Calculated properties

compound & space group & observed & method & remark & enthalpy of formation [eV/atom] \\
\hline
ordered Zr$_{0.5}$Hf$_{2.5}$CN$_2$ & C2/m, monoclinic & - & PBE & - & -1.5 \\
ordered In$_{0.625}$Ga$_{0.375}$Te$_{0.25}$Se$_{0.25}$S$_{0.5}$ & P3m1, trigonal & - & r²SCAN+D3(BJ)-ATM & - & -0.6 \\
zincblende AlP & F-43m, cubic & formation enthalpy = -39.8 kcal/mol (298 K) & PBE & - & -0.6 \\
YScIn$_2$N$_4$ & R3m, rhombohedral & - & SCAN & doubtful: it includes the strain energy of another functional's geometry & -1.0 \\